First-principles data

Crystal; Space group; Theory; Electric field gradient (EFG) Vzz at magnesium nuclei [×10²¹ V/m²]; Asymmetry parameter of the electric field gradient at Mg; Magnitude of the Mg quadrupole coupling constant [MHz]; Mg NQR frequency ν_NQR (highest line) [MHz]
Mg2CoGa8 intermetallic; P4/mmm, no. 123; r²SCAN; 0.31; 0.00; 1.51; 0.453